Calculated properties

- aqueous reaction Si(OH)<sub>3</sub>-OSi(NH<sub>2</sub>)<sub>3</sub> + H2O (Si-O bond cleavage, silicon oxynitride cluster model), 3 additional explicit water molecules, pure water, associative mechanism: PBE0-D3(BJ)/SMD//B3LYP-D4 (remark: this method missed its lab check; in ωB97M-V/SMD it lies below a neighboring minimum, so is no barrier from that side) ΔG of TS1 for Si-O bond formation at 25 °C with respect to the separate reactants 56.3 kJ/mol
- β-Si<sub>3</sub>N<sub>4</sub>(0001) with 6.0 × 10¹⁴ Cl/cm² and 6.0 × 10¹⁴ NH/cm², etch step (*N)SiCl3 + Cl2(g) → *NCl + SiCl4(g) (Cl2 breaking the last Si-N back bond; once the site has reacted with 2 HCl), supercell cross-section 1.50 nm²: RPBE//r2SCAN+rVV10 (remark: r2SCAN+rVV10 missed its lab check on barriers; a lower path may exist; includes the strain of a crowded layer) barrier height ΔE‡ above the adsorbed pre-reaction complex 2.21 eV, barrier height relative to the separated reactants 2.32 eV, reverse activation barrier with respect to the adsorbed final state 3.48 eV, overall E<sub>a</sub> (max. rise from any state to a later one, incl. desorption) 2.32 eV
- amorphous InGaZnO4 with 6.9 OH per nm², surface O atom (bonded to Ga and In; 1.2 Å below the adsorbate-free surface's top heavy atom) beside the adsorbed product of the step O-H* + O-AlMe(OiPr)* → (O)2Al(OiPr)* + CH4 (earlier: AlMe2(OiPr) monomer binds at O-H and loses Me as CH4), coverage 0.86 per nm²: HSE06 ΔSCF on r2SCAN+rVV10 geometries (remark: its lab check passed, but had no case like this; one small patch, and a learned potential made the glass; the surface is metastable, as it has a lower form; the product may have lower forms) BE(O 1s) relative to E<sub>vac</sub> of the surface prior to adsorption (single-line experimental calibration) 533.91 eV, O 1s chemical shift referenced to the substrate's own O 1s line -0.63 eV
- fluorinated hexagonal wurtzite (P6_3mc) ZnO(10-10) with 11.9 F/nm², ligand transfer F* + Zn(acac)2 → acac* + ZnF(acac), which hands acac to a top Zn atom (originally bonded to 4 F and 1 O), 1.34 nm^2 surface supercell: HSE06-D3(BJ)//r2SCAN+rVV10 (remark: r2SCAN+rVV10 missed its lab check on barriers; a higher saddle may lie on the way; a lower path may exist; a more strongly bound state lies off this path; the saddle may be that of another motion; the surface is metastable, as it has a lower form) overall activation barrier including product desorption (maximum energy increase from any state to a subsequent one) 1.78 eV
- Cu(111) (clean surface), surface Cu atom (bonded to 9 Cu, and to Si and Br of the adsorbate; 0.1 Å above the adsorbate-free surface's top heavy atom) beside reacted SiH2Br2 (split into BrH2Si (on Cu) and Br (on Cu)), adsorbed at an areal density of 1.14/nm²: r2SCAN ΔSCF on r2SCAN+rVV10 geometries (remark: its lab check passed, but had no case like this; other products may be lower) Cu 2p3/2 BE (vs. E<sub>F</sub>, one-point calibration to experiment) 932.81 eV, Cu 2p3/2 chemical shift referenced to the substrate's own Cu 2p3/2 line 0.01 eV, initial-state component of the Cu 2p3/2 binding energy shift with respect to the substrate line -0.07 eV, final-state component of the Cu 2p3/2 CLS (referenced to the substrate line) 0.08 eV
- tetragonal rutile SnO<sub>2</sub>, silicon-for-tin substitution (Si<sub>Sn</sub>), overall spin moment 1 μB when the defect charge is +1, 0 μB when it is 0: HISS + one-dimensional multiphonon theory with HSE06 coupling (remark: the carrier changes its orbital on the way; other routes probably dominate; such values missed their lab check badly, and real capture can be far faster) direct multiphonon electron capture cross-section at 300 K, charge state +1 2.3e-22 cm²
- reaction RhCl(CO)2* → RhCl(CO)* + CO* on Si-terminated MnP-type RhSi(011) (axes b < a < c) precovered with 7.6 Cl per nm², cell cross-section 1.58 nm^2: harmonic transition-state theory on RPBE//rev-vdW-DF2 (remark: the layer rearranges into a higher form than its reference, and a lower one may exist; an adsorbed state may be short-lived; may be too fast, as any rise to the separated fragments isn't counted; the reactant is unbound in this method, so this means little) log10 of the forward rate constant in s⁻¹ at 200 °C 9.3, log10 of the forward rate constant in s⁻¹ at 300 °C 10.0, log10 of the forward rate constant in s⁻¹ at 400 °C 10.5
- breaking of the In-N bond in a cluster model of InN, In(OH)F(H<sub>2</sub>O)-NHIn(OH)<sub>2</sub>(H<sub>2</sub>O), on reaction with HCl in the aqueous phase, microsolvated by 3 additional H2O, c(preassociated etchant) = 1 mol/L, entering ligand first adds to the metal center: PBE0-D3(BJ)/SMD//B3LYP-D4 (remark: this method missed its lab check; the metal has fewer neighbors than in many solids, so may react far more easily than its film; the metal may hold too few waters; ωB97M-V's barriers on metals are below measured ones; forms with a further bridge, which can be much lower, were left out) Gibbs free energy barrier at 25 °C (largest rise from the reactants or any preceding minimum) 59.4 kJ/mol, log10 of the reaction rate per bond in 1/s from the Eyring equation at 25 °C with the preassociated etchant complex at 1 M 2.4